First-principles data

DFT (PBEsol) gives a neutral Ga-on-As antisite (site 3 of 6) in InGa2As3 (P3m1) (36-atom cell, from the pure elements) (remark: doubtful: it includes the strain energy of another functional's geometry) a defect formation energy of 1.95 eV. SevenNet-0 (machine-learned potential) predicts that a neutral B vacancy (site 2 of 2) in GaAl<sub>3</sub>B<sub>2</sub>As<sub>6</sub> (Cm) (36-atom cell, from the pure elements) has a defect formation energy of -0.02 eV. DFT (PBEsol) predicts that a neutral Si vacancy (next to 9 Si, 2 Ti and 3 Zr) in ZrTiSi4 (F222) (36-atom cell, from the pure elements) has a defect formation energy of 2.69 eV. rev-vdW-DF2 gives the neutral N self-interstitial in BN (P-6m2) (48-atom cell, B-rich) a defect formation energy of 7.66 eV. SevenNet-l3i5 (machine-learned potential) predicts that a neutral H interstitial in Y2TaNbO8 (C2) (24-atom cell, from the pure elements) has a defect formation energy of 1.41 eV. DFT (r2SCAN) predicts that a neutral S vacancy (site 1 of 3) in Pb3S2Se (P-1) (36-atom cell, from the pure elements) has a defect formation energy of 2.62 eV. DFT (PBE) gives a neutral Se vacancy in cesium silver selenide Cs<sub>5</sub>AgSe<sub>3</sub> (P31m) (27-atom cell, from the pure elements) a defect formation energy of 2.49 eV. DFT (r2SCAN) predicts that neutral H at an interstitial site in ordered Si<sub>2.5</sub>Ge<sub>0.5</sub>C<sub>2</sub> (I-4) (40-atom cell, from the pure elements) has a defect formation energy of 2.02 eV.